Calculated properties

When anti-site disordering in lutetium monosilicide (LuSi) (Cmcm, orthorhombic) (degree of long-range order η = 0.75, 1 for perfect order, 0 for a random alloy) is calculated with DFT (PBEsol) (remark: the lattice partly rebuilt itself on relaxing; a cell changed shape, which a film might not allow; not fully relaxed), the shortest Lu–Lu distance is 2.74 Å, the minimum interatomic distance r_min for Lu-Si pairs is 2.54 Å and the shortest Si–Si distance is 2.30 Å.